Calculated properties

Compound  Symmetry  Case  Theory  Result  observed
CdZnMn₄O₈  F222  -  DFT (PBEsol)  lattice parameter a 8.014 Å; b-axis length 8.169 Å; length of lattice vector c 9.591 Å; theoretical density 5.560 g/cm^3; nearest-neighbor distance averaged over all atoms 1.923 Å; minimum distance from O to its nearest neighbors 1.896 Å  -
ordered Cd₀.₅Hg₀.₅Br₂  P4̄m2  -1% (001) biaxial strain  HSE06 hybrid DFT  calculated lowest direct band-gap energy E_dir 2.667 eV  -
ZrSiO₄ (zirconium orthosilicate)  F4̄3m  -  r2SCAN meta-GGA  effective mass of electrons 0.66 m_e  -
Fe3Co4Pt  Cmmm  +1.2% uniaxial strain along [001]  AM05  net magnetic moment μ 1.90 μB/atom  -
ZrRuSi  P-62m  +3% biaxial strain in the (11-20) plane, other dimensions held  DFT (PBEsol)  density of states N(E) averaged over approximately EF ± 0.2 eV 0.465 states/eV per atom; strain energy 36.84 meV/atom; mean in-plane stress (negative in compression) 12.28 GPa  -
TiO2  R32  -  DFT (PBE)  theoretical density 1.888 g/cm^3; nearest-neighbor distance averaged over all atoms 1.825 Å; lattice parameter a 8.995 Å; length of lattice vector c 9.023 Å; average Ti-site bond length (4 nearest neighbors) 1.825 Å  TiO2 (phase not stated): density 4.26 g/cm³ (theoretical density)
ZnTiIr₂  Fm3̄m  -  PET-OMAD-S (machine-learned potential)  V/N 13.8 A^3/atom  -
cubic cadmium zirconate  -  in the CaZrO₃ lattice  r2SCAN meta-GGA  density of states N(E) averaged over approximately EF ± 0.2 eV 0.184 states/eV per atom  -
Pt₄AgCuIn₂  P4/mmm  -4.5% uniaxial deformation along [110], cell otherwise fixed  DFT-LDA  calculated VBM–CBM gap 0.00 eV  -
ordered In₀.₅Al₀.₅Sb  Cm  -1% (100) biaxial strain  LDA (VWN)  density of states N(E) averaged over approximately EF ± 0.2 eV 0.436 states/eV per atom  -
Ta₂Nb₂AsN₃  C2  -  DFT-LDA  V/N 12.2 A^3/atom  -
TaPO₅  C2/c  in the VPO₅ lattice  LAK  effective mass of electrons 0.94 m_e  -